At the r2SCAN+rVV10 level, Cs$_2$La$_2$S$_3$ (P$\bar{6}$m2) shows a ΔE$_f$ of -1.91 eV/atom. According to r2SCAN, Sc$_4$HfSiO$_4$(AsO$_4$)$_4$(130) (I4$_1$/a) has an ionization potential (IP) of 7.93 eV. At the HSEsol level, AuGaO2 (R-3m) shows a net spin moment of 0.00 μ_B/atom. According to r2SCAN, Lu$_7$ZrNiCuGe$_6$ (P$\bar{1}$) has a mean atomic volume of 20.4 Å3/atom. According to r2SCAN+rVV10, rhombohedral CsTa7Ru8Ge2As4Te2 (#166) has a ΔE$_f$ of -0.45 eV/atom. According to r2SCAN, Zr4TiC5 (R-3m) has a modulus of rigidity of 171 GPa and an E-modulus of 412 GPa. According to r2SCAN, Co$_4$Sc$_3$Cr$_2$V$_3$O$_{16}$ (P2) has a calculated density of 4.81 g cm⁻³, an energy relative to the most stable decomposition products of 41 meV per atom and an atomization energy per atom of 5.99 eV/atom. According to HSE06, Ba$_{11}$Sb$_4$Te$_5$ (Cc) has a calculated band gap of 1.74 eV. At the r2SCAN level, MgCuGa$_2$ (Cmcm) shows a mean atomic volume of 15.9 Å3/atom. At the r2SCAN, at 300 K with vibrations level, PdHf$_8$Ge$_4$Te$_8$ (R$\bar{3}$m) shows a V(300 K) from r2SCAN with phonon contributions of 25.17 Å3/atom. At the r2SCAN level, Y$_2$Sc$_3$O$_7$ (C2/m) shows a calculated density of 4.96 g cm⁻³, an energy relative to the most stable decomposition products of 15 meV per atom, an atomization energy per atom of 7.09 eV/atom and a total DOS at the Fermi energy of 0.10 per eV per atom. At the LDA level, orthorhombic WP shows a modulus of rigidity of 134 GPa and an E-modulus of 341 GPa.